{"formula": "gas-phase dissociative ionization e⁻ + SiF4(thf) → SiF4 + THF⁺ + 2 e⁻", "case": "thf: tetrahydrofuran", "xc": "B2GP-PLYP-D3(BJ)//ωB97X-D3(BJ)", "remark": "not checked against measurements", "thermochemical threshold energy at 0 K [eV]": 9.55}
{"formula": "α-cristobalite SiO2(101) with a single-silanol density of 4.9 nm⁻²", "case": "band of the O-H stretch of weakly hydrogen-bonded OH bonded to Si (the lower in wavenumber of 2 such; one mode per cell) at the reacting site before the step O-MoCl4* + H2O → O-MoCl3(OH)* + HCl (earlier: MoCl5 binds at O-H and loses Cl as HCl), computational cell 1.6 nm² in area", "xc": "r2SCAN+rVV10", "remark": "such values missed their lab check in r2SCAN+rVV10", "harmonic wavenumber [cm-1]": 3636, "harmonic wavenumber with D in place of H [cm-1]": 2650}